{"formula": "α-PbO2-type TiO2 with 1 Lu for Ti and 1 Ta for Ti in 16 formula units", "case": "lowest arrangement found, stress-free", "xc": "DFT (PBEsol)", "remark": "the same calculation in r2SCAN+rVV10 missed its lab check; the rutile cell can't hold a distortion that may lower it; these methods wrongly put other TiO2 phases below rutile; the α-PbO2-type cell's phonons weren't tested", "ΔE vs. rutile [meV per formula unit]": -37.0}
{"formula": "lanthanum- and antimony-doped TiO2 anatase (1 La and 1 Sb in place of titanium in 16 formula units)", "case": "lowest-energy configuration found, zero stress", "xc": "HSE06 on r2SCAN+rVV10 geometries", "remark": "the same calculation in r2SCAN+rVV10 missed its lab check; the rutile cell is partly reconstructed; the rutile cell can't hold a distortion that may lower it; these methods wrongly put other TiO2 phases below rutile", "ΔE vs. rutile [meV per formula unit]": -72.5}